{"formula": "Be4SiC3", "sg": "I-4m2", "case": "(102) surface", "xc": "DFT (r2SCAN)", "remark": "may be polar", "surface formation energy [J/m2]": 2.3}
{"formula": "(100) SnCa2S4 surface", "sg": "C2/m", "xc": "r2SCAN+rVV10", "surface formation energy [J/m2]": 0.1}
{"formula": "(411) Th3As4 surface", "sg": "I-43d", "xc": "r2SCAN+rVV10", "remark": "may be polar", "surface formation energy [J/m2]": 1.5}
{"formula": "NaAgSn2F10·2H2O", "sg": "C2/m", "case": "(10-1) surface", "xc": "DFT (r2SCAN)", "surface formation energy [J/m2]": 0.1}